{"compound": "(-111) surface of β-ZrF4", "system": "top Zr atom (originally bonded to 6 F) carrying 2 CO, 1.80 nm² slab cell", "method": "r2SCAN+rVV10", "remark": "a state may be metastable", "net Bader charge on the Zr atom [e]": 2.86, "total net charge on the ligands (Bader) [e]": 0.11, "displacement of the Zr atom toward the vacuum [Å]": 0.16, "shortest surface bond of the Zr atom [Å]": 2.03, "number of surface bonds retained by the Zr atom": 5}
{"compound": "β-ZrF4(100) carrying one extra ZrF4 formula unit", "system": "added Zr atom (originally bonded to 6 F) carrying 4 acac (the surface has 4 F fewer), 1.54 nm² slab cell", "method": "r2SCAN+rVV10", "remark": "crowded by its periodic images", "net Bader charge on the Zr atom [e]": 2.75, "total net charge on the ligands (Bader) [e]": -2.43, "displacement of the Zr atom toward the vacuum [Å]": 1.47, "shortest surface bond of the Zr atom [Å]": 2.18, "number of surface bonds retained by the Zr atom": 1}
{"compound": "cristobalite-like GeSe2", "space_group": "I-42d", "system": "zirconium-on-germanium substitution", "method": "r2SCAN+rVV10", "Bader charge on Zr for defect charge state q = 0 [e]": 1.95, "Bader charge on Zr for defect charge state q = -2 [e]": 1.95}
{"compound": "fluorinated monoclinic ZrO2(-111), with 18.0 F per nm²", "system": "top Zr atom (originally bonded to already come out onto the surface, 6.4 Å from its site, and has 6 F) carrying 1 OCH3 (the surface has 1 F fewer), in a rebuilt form of the surface, 1.33 nm² cell", "method": "r2SCAN+rVV10", "remark": "includes a rearrangement of the surface; the surface has many rebuilt forms, and lower ones may exist; the surface is metastable, as it has a lower form", "net Bader charge on the Zr atom [e]": 2.79, "total net charge on the ligands (Bader) [e]": -0.57, "displacement of the Zr atom toward the vacuum [Å]": -2.73, "shortest surface bond of the Zr atom [Å]": 2.04, "number of surface bonds retained by the Zr atom": 6}